Calculated properties

crystal & space group & system & method & remark & static ε$_{r}$ \\
\hline
Ga$_{7}$P$_{5}$As$_{2}$ & R3m & - & DFT-r2SCAN & - & 11.9 \\
BaPb$_{2}$F$_{6}$ & Immm & at 7.5 GPa & DFT-r2SCAN & - & 14.8 \\
YInGe2O7 & C2 & - & DFT-r2SCAN & - & 10.4 \\
CaPdO$_{3}$ & Cmcm & - & DFT-PBEsol & doubtful & 15.6 \\
MgSe & P3m1 & - & DFT-PBEsol & - & 7.3 \\
Hg2SiSeS3 & P1 & - & DFT-PBEsol & doubtful & 15.7 \\
AuScO$_{2}$ & R-3m & - & DFT-PBEsol & - & 15.2 \\
Ba3Hf2O7 & I4/mmm & -1.5% biaxial strain in the (100) plane & DFT-PBEsol & - & 36.6 \\
KSnS$_{3}$ & P-1 & - & DFT-PBEsol & - & 11.1 \\
ScHfTaO$_{6}$ & P4$_{2}$nm & - & DFT-r2SCAN & - & 30.8 \\
MgZnS2 & P-4m2 & +2% biaxial strain in the (001) plane & DFT-PBEsol & - & 8.0 \\
BaTiF$_{6}$ & R-3m & +2.4% uniaxial strain along [11-20] & DFT-r2SCAN & - & 11.0 \\
K$_{2}$RbSc$_{3}$Se$_{6}$ & Cm & - & DFT-r2SCAN & - & 13.6 \\
KAcSeTe & R3m & - & DFT-r2SCAN & - & 11.1 \\
Ra$_{3}$Sr$_{2}$CaSe$_{3}$Te$_{3}$ & Cm & - & DFT-r2SCAN & - & 11.9 \\
MgLu$_{2}$SiO$_{6}$ & I4/m & - & DFT-PBEsol & - & 40.9 \\
K$_{4}$Li$_{4}$Se$_{3}$S & I4mm & - & DFT-PBEsol & - & 8.4 \\
Rb3ClIBr & Imm2 & - & DFT-r2SCAN & - & 5.7 \\
layered hexagonal MgMoN$_{2}$ & - & +4.5% shear strain between [0001] and [11-20] & DFT-r2SCAN & - & 15.6 \\
Rb2BaCd2O4 & C2/m & - & DFT-PBEsol & - & 11.6 \\
Pb$_{3}$CdSe$_{4}$ & C2/m & -2.25% biaxial strain in the (010) plane & DFT-PBEsol & doubtful & 83.1 \\
TiRuTe & F-43m & - & DFT-PBEsol & - & 31.1 \\
Fr$_{2}$RbH$_{3}$ & I4/mmm & -1% biaxial strain in the (100) plane & DFT-r2SCAN & - & 10.0 \\
InAl$_{4}$Sb$_{5}$ & Imm2 & +1.5% biaxial strain in the (001) plane & DFT-r2SCAN & - & 12.7 \\